DFT results

D022 TaPd3 in I4/mmm, +3% biaxial strain in the (001) plane, other dimensions held by DFT-r2SCAN → mean distance to the closest neighbouring atom 2.833 Å, shortest Pd–neighbor distance in the first coordination shell 2.833 Å, maximum distance from Pd to its first-shell neighbors 2.837 Å
CdK2SiTe4 in I-42m, tetragonal, +1.2% shear strain between [110] and [001] by DFT-r2SCAN → mean distance to the closest neighbouring atom 2.844 Å, shortest Cd–neighbor distance in the first coordination shell 2.871 Å, maximum distance from Cd to its first-shell neighbors 2.873 Å
AlGaCu2Zr2 in P-6m2, hexagonal, on the lattice of Zr2Pt2GaAl by DFT-r2SCAN → mean distance to the closest neighbouring atom 2.711 Å, average distance from the Cu site to its 11 nearest neighbors 2.872 Å
Heusler Co2FeGe, +1.6% uniaxial strain along [111], other dimensions held by DFT-r2SCAN → mean distance to the closest neighbouring atom 2.474 Å, shortest Ge–neighbor distance in the first coordination shell 2.474 Å, maximum distance from Ge to its first-shell neighbors 2.510 Å
Pt2Hf3SSe9 in P3m1, trigonal, on the lattice of Hf3Zr2SSe9 by r²SCAN+rVV10 → mean distance to the closest neighbouring atom 2.599 Å, average distance from the Pt site to its 6 nearest neighbors 2.524 Å
Cu2ZnSnSeTe3 in Cm, +3% biaxial strain in the (001) plane, other dimensions held by DFT-r2SCAN → mean distance to the closest neighbouring atom 2.566 Å, shortest Se–neighbor distance in the first coordination shell 2.483 Å, maximum distance from Se to its first-shell neighbors 2.668 Å
Bi5Ga4In in I-4m2, tetragonal, on the lattice of InGa4Sb5 by DFT-r2SCAN → mean distance to the closest neighbouring atom 2.679 Å, average distance from the Bi site to its 4 nearest neighbors 2.694 Å
Cu5Rh in P4/mmm, tetragonal, on the lattice of AuCu5 by DFT-PBEsol → mean distance to the closest neighbouring atom 2.546 Å, average distance from the Rh site to its 12 nearest neighbors 2.640 Å
Al3BN3P in P3m1, trigonal, on the lattice of Ga3BN3P by DFT-r2SCAN → mean distance to the closest neighbouring atom 1.864 Å, mean first-shell distance ⟨R⟩ for the Al site 1.934 Å
Cu2Sr in Fd-3m, cubic, on the lattice of SrPt2 by DFT-r2SCAN → mean distance to the closest neighbouring atom 2.927 Å, average distance from the Cu site to its 6 nearest neighbors 2.767 Å
CrB-type NiB, +3% shear strain between [010] and [100] by DFT-r2SCAN → mean distance to the closest neighbouring atom 1.934 Å, shortest Ni–neighbor distance in the first coordination shell 2.085 Å, maximum distance from Ni to its first-shell neighbors 2.179 Å
CdPb4STe4 in R3m, rhombohedral, +3.6% shear strain between [11-20] and [1-100] by DFT-HSE06 → mean distance to the closest neighbouring atom 3.031 Å, shortest Pb–neighbor distance in the first coordination shell 2.906 Å, maximum distance from Pb to its first-shell neighbors 3.354 Å
Ru2TiP2 in I4/mmm, tetragonal, on the lattice of ScRu2P2 by DFT-r2SCAN → mean distance to the closest neighbouring atom 2.420 Å, average distance from the Ti site to its 16 nearest neighbors 3.039 Å
Ga5InP3Sb3 in P3m1, trigonal, on the lattice of InGa5P3As3 by DFT-r2SCAN → mean distance to the closest neighbouring atom 2.393 Å, average distance from the Sb site to its 4 nearest neighbors 2.536 Å
La4Se3O4 in Amm2, orthorhombic, -2.4% biaxial strain in the (010) plane, other dimensions held by DFT-r2SCAN → mean distance to the closest neighbouring atom 2.445 Å, shortest O–neighbor distance in the first coordination shell 2.346 Å, maximum distance from O to its first-shell neighbors 2.426 Å
Ga5AlP6 in P31m, on the lattice of Ga5AlAs6 by DFT-r2SCAN → mean distance to the closest neighbouring atom 2.450 Å, average distance from the P site to its 4 nearest neighbors 2.455 Å
SnRh6Mo in P4/mmm, tetragonal, on the lattice of MoRh6Ga by DFT-r2SCAN → mean distance to the closest neighbouring atom 2.651 Å, average distance from the Sn site to its 12 nearest neighbors 2.727 Å
Sr3AsBr3 in Pm-3m, cubic, on the lattice of Sr3SbBr3 by DFT-HSE06 → mean distance to the closest neighbouring atom 3.220 Å, average distance from the As site to its 6 nearest neighbors 3.220 Å
Ir4N in Pm-3m, cubic, on the lattice of Co4N by DFT-r2SCAN → mean distance to the closest neighbouring atom 2.006 Å, mean first-shell distance ⟨R⟩ for the Ir site 2.364 Å
VTaGe in Fmmm, orthorhombic, on the lattice of TaNbGe by DFT-r2SCAN (remark: doubtful: two programs disagree under PBEsol) → mean distance to the closest neighbouring atom 2.587 Å
Al8P7As in P3m1, trigonal, on the lattice of Ga8P7As by DFT-r2SCAN → mean distance to the closest neighbouring atom 2.367 Å, average distance from the Al site to its 4 nearest neighbors 2.372 Å
V2Al in Cmcm, +3% biaxial strain in the (010) plane, other dimensions held by DFT-r2SCAN → mean distance to the closest neighbouring atom 2.601 Å, shortest V–neighbor distance in the first coordination shell 2.582 Å, maximum distance from V to its first-shell neighbors 3.177 Å
SnZr2Se3Te3 in P3m1, trigonal, on the lattice of Zr2TiSe3Te3 by rVV10 → mean distance to the closest neighbouring atom 2.817 Å, average distance from the Sn site to its 6 nearest neighbors 2.948 Å
In4PAsBi2 in P-42m, tetragonal, on the lattice of In4PAsSb2 by DFT-r2SCAN → mean distance to the closest neighbouring atom 2.656 Å, average distance from the Bi site to its 4 nearest neighbors 2.827 Å
Zn3Mg2S3Se2 in R3m, rhombohedral, on the lattice of Cd2Zn3S3Se2 by DFT-r2SCAN → mean distance to the closest neighbouring atom 2.432 Å, average distance from the Mg site to its 4 nearest neighbors 2.513 Å
Al2STe2 in Imm2, orthorhombic, on the lattice of Ga2STe2 by DFT-r2SCAN → mean distance to the closest neighbouring atom 2.376 Å, mean first-shell distance ⟨R⟩ for the Al site 2.197 Å
ferroelectric LiNbO3 in R3c, +1% biaxial strain in the (0001) plane, other dimensions held by DFT-r2SCAN → mean distance to the closest neighbouring atom 1.921 Å, shortest O–neighbor distance in the first coordination shell 1.880 Å, maximum distance from O to its first-shell neighbors 2.251 Å
Zr2SSeTe2 in P3m1, -3% biaxial strain in the (0001) plane, other dimensions held by r²SCAN+rVV10 → mean distance to the closest neighbouring atom 2.696 Å, shortest Te–neighbor distance in the first coordination shell 2.887 Å, maximum distance from Te to its first-shell neighbors 2.898 Å
CdH4O2BrCl in Cm, monoclinic, on the lattice of MgH4O2BrCl by DFT-PBEsol → mean distance to the closest neighbouring atom 1.380 Å, average distance from the Cd site to its 2 nearest neighbors 2.237 Å
HfZrO4 in P-4m2, +3% shear strain between [001] and [110] by DFT-r2SCAN → mean distance to the closest neighbouring atom 2.060 Å, shortest Zr–neighbor distance in the first coordination shell 2.067 Å, maximum distance from Zr to its first-shell neighbors 2.071 Å
Al3PdAg2Zr3 in P-62m, hexagonal, on the lattice of Zr3Rh2PdAl3 by DFT-PBEsol → mean distance to the closest neighbouring atom 2.656 Å, average distance from the Ag site to its 9 nearest neighbors 2.764 Å
HfK2TeO6 in Fm-3m, cubic, +2.4% uniaxial strain along [001], other dimensions held by DFT-r2SCAN → mean distance to the closest neighbouring atom 2.131 Å, shortest O–neighbor distance in the first coordination shell 1.929 Å, maximum distance from O to its first-shell neighbors 2.140 Å